Calculated properties

Zn2ZrO4 (space group Imma) by r2SCAN+D3(BJ) => low-frequency dielectric constant 17.6